DFT results

formula & symmetry & case & theory & remark & result \\
\hline
(001)-oriented monoclinic Pd₃AuSn surface & C2/c & 4.6 Å film & MACE-MPA-0 (machine-learned potential) & - & surface energy 0.89 J/m² \\
(112̄0)-oriented rhombohedral SrLaTeSe surface & R3m & 4.4 Å film & DFT (r2SCAN) & - & density of states within about 0.2 eV of the Fermi level 0.912 states/eV per atom \\
(112̄0)-oriented rhombohedral Ta₂RuNiSi₂ surface & R3m & 8.1 Å film & DFT-PBEsol & - & electron affinity 4.19 eV \\
BaLaSb & I4/mmm & Sn substituting for Sb, 1 in 10 & MACE-MPA-0 (machine-learned potential) & - & substitution energy 0.87 eV \\
monoclinic Y₃RhNi & P2₁/m & - & DFT (r2SCAN) & - & shortest distance between two atoms 2.371 Å \\
orthorhombic Tl₂PdClBr₃ & Amm2 & Cl_Tl (q = 0), 28-atom cell, from the pure elements & hybrid DFT (HSE06) & doubtful: it includes the strain energy of another functional's geometry & formation energy 3.03 eV \\
rhombohedral ZnIrF₆ & R3̄ & Sb_Ir, 1 in 4 & hybrid DFT (HSE06) & doubtful: it includes the strain energy of another functional's geometry & substitution energy -3.62 eV \\
orthorhombic Ba₂Ag₄InSn₃ & C222 & Cd_Sn (5-fold site), 1 in 9 & DFT (r2SCAN) & - & substitution energy 0.44 eV \\
Cr23C6 & Fm-3m & Fe substituting for Cr (12-fold site), 1 in 23 & hybrid DFT (HSE06) & - & density of states within about 0.4 eV of the Fermi level 0.432 states/eV per atom \\
cubic NbCoSi & F4̄3m & - & OFR2 & - & hole mass (harmonic mean over directions) 0.559 m_e \\
monoclinic Li₂MoOF₅ & Cm & - & BLYP & - & computed widest gap near the Fermi level 3.278 eV; computed gap between filled and empty levels 1.134 eV \\
Au2Ag2SnBi & I4mm & - & hybrid DFT (HSE06) & - & density of states within about 0.4 eV of the Fermi level 0.291 states/eV per atom \\
cubic Ti₃Pt & Pm3̄n & Nb_Ti, 1 in 24 & DFT (r2SCAN) & - & substitution energy 0.09 eV \\
(112̄0)-oriented trigonal ordered In₀.₂₅Al₀.₇₅As surface & P3m1 & 10.2 Å film & DFT-PBEsol & - & ionization potential 5.27 eV \\
PtCu3 & Pm-3m & neutral Cu vacancy, 32-atom cell, Cu-rich & DFT (r2SCAN) & - & formation energy 1.39 eV \\
Co2Ni3 & I4/mmm & (110) surface, 3.4 Å film & DFT (r2SCAN) & doubtful: it includes the strain energy of another functional's geometry & surface energy 2.49 J/m² \\
cubic perovskite BaMoO3 & Pm-3m & - & hybrid DFT (HSE06) & - & density of states within about 0.4 eV of the Fermi level 0.303 states/eV per atom \\
orthorhombic Mg₂₅Mn₂Se₂₇ & Imm2 & close pair & hybrid DFT (HSE06) & - & shortest distance between the two Mn atoms 4.214 Å \\
Pt2SSe3 & Pm & sheet, 1 layer & r2SCAN+D3(BJ) & doubtful & ionization potential 6.15 eV \\
CoSb2O3Br2 & - & Pb substituting for Sb in a sheet, 25% Pb & hybrid DFT (HSE06) & not the ground state & computed gap between filled and empty levels 1.858 eV; net spin moment of the cell 7 μB; largest spin moment on one atom 2.990 μB \\
monoclinic Hf₃Rh₂NiInAl₂ & Cm & Al_Rh (q = 0), 27-atom cell, from the pure elements & r2SCAN+rVV10 & - & formation energy 1.52 eV \\
(010)-oriented orthorhombic CaMg₂Ir surface & Cmcm & 10.2 Å film & v2-sregTM & - & work function 2.66 eV \\
triclinic K₃Cd₃OCl₈ & P1 & middle pair & DD-r2SCANH & - & computed gap between filled and empty levels 4.361 eV; net spin moment of the cell 2 μB; largest spin moment on one atom 0.901 μB \\
monoclinic BaSr₂CaSe₄ & P2/m & Sb_Se (next to 2 Ba, 1 Ca and 3 Sr), 1 in 16 & DFT (LDA) & doubtful: it includes the strain energy of another functional's geometry & substitution energy 3.57 eV \\